First-principles data

Within r²SCAN+rVV10+SOC, a sheet of ReSTe (R3m) (1 layer) is found to have a cleavage energy of 0.44 J/m2.
A free-standing 2D crystal of InGaSe₂ (P6₃mc) (2 ML) was studied in PBE+D3(BJ), where its cleavage energy equals 0.30 J/m2.